First-principles data

Task: estimate the r2SCAN with spin–orbit coupling result for negative charge carriers (e⁻) in KCl (potassium chloride).
Answer: S (300 K, doping 1e+18 cm⁻³) -390 uV/K, S (300 K, doping 1e+19 cm⁻³) -201 uV/K and S (300 K, doping 1e+20 cm⁻³) -62 uV/K

Task: estimate the HSE06 with spin–orbit coupling result for negative charge carriers (e⁻) in Ac2O3 (actinium(III) oxide) [P-3m1].
Answer: S (300 K, doping 1e+18 cm⁻³) -346 uV/K, S (300 K, doping 1e+19 cm⁻³) -162 uV/K, S (300 K, doping 1e+20 cm⁻³) -52 uV/K and S (300 K, doping 1e+21 cm⁻³) -68 uV/K

Q: What does HSE06 with spin–orbit coupling give for p-type transport in AgAlGeSe4 [I-4]?
A: The S (300 K, doping 1e+18 cm⁻³) is 626 uV/K, the S (300 K, doping 1e+19 cm⁻³) is 437 uV/K, the S (300 K, doping 1e+20 cm⁻³) is 284 uV/K and the S (300 K, doping 1e+21 cm⁻³) is 139 uV/K.

Task: estimate the r2SCAN with spin–orbit coupling result for electrons in Sr3Te4O11 [P-1].
Answer: S (300 K, doping 1e+18 cm⁻³) -615 uV/K, S (300 K, doping 1e+19 cm⁻³) -417 uV/K, S (300 K, doping 1e+20 cm⁻³) -222 uV/K and S (300 K, doping 1e+21 cm⁻³) -45 uV/K

Q: What does HSE06 with spin–orbit coupling give for negative charge carriers (e⁻) in LiBa2B5O10 [P21/m]?
A: The S (300 K, doping 1e+18 cm⁻³) is -458 uV/K, the S (300 K, doping 1e+19 cm⁻³) is -264 uV/K, the S (300 K, doping 1e+20 cm⁻³) is -100 uV/K and the S (300 K, doping 1e+21 cm⁻³) is -41 uV/K.

Task: estimate the r2SCAN with spin–orbit coupling result for p-type transport in Cu2ZnGeTe3S [Cm] (remark: The undoped crystal's own electrons and holes change the coefficient by 10 μV/K or more up to 10¹⁹ per cm³ at 300 K, up to 10²⁰ at 600 K and up to 10²⁰ at 900 K, and the second set's often at heavier doping and lower temperature too. Those values, of which some even have their sign reversed, hang on the overlap, and on giving electrons and holes the same relaxation time. r2SCAN can close a real gap. HSE06 gives these bands a gap of 0.41 eV).
Answer: S (300 K, doping 1e+18 cm⁻³) 5 uV/K, S (300 K, doping 1e+19 cm⁻³) 35 uV/K, S (300 K, doping 1e+20 cm⁻³) 88 uV/K and S (300 K, doping 1e+21 cm⁻³) 51 uV/K

Q: What does r2SCAN with spin–orbit coupling give for negative charge carriers (e⁻) in LaSeF (lanthanum fluoride selenide) [P-6m2]?
A: The S (300 K, doping 1e+18 cm⁻³) is -377 uV/K, the S (300 K, doping 1e+19 cm⁻³) is -189 uV/K and the S (300 K, doping 1e+20 cm⁻³) is -59 uV/K.

Task: estimate the r2SCAN with spin–orbit coupling result for negative charge carriers (e⁻) in Sr2BN2F [Pnma].
Answer: S (300 K, doping 1e+18 cm⁻³) -395 uV/K, S (300 K, doping 1e+19 cm⁻³) -205 uV/K and S (300 K, doping 1e+20 cm⁻³) -64 uV/K